When a ZnSeTe (75% Te)/MgSTe (62.5% Te) heterostructure grown on GaSb(110) is calculated with HSE06 with spin–orbit coupling, the conduction band offset (MgS0.375Te0.625 relative to ZnSe0.25Te0.75) is 0.375 eV, the valence band offset (ZnSe0.25Te0.75 relative to MgS0.375Te0.625) is 0.794 eV, the calculated Eg(ZnSe0.25Te0.75) is 1.607 eV and the calculated Eg(MgS0.375Te0.625) is 2.776 eV.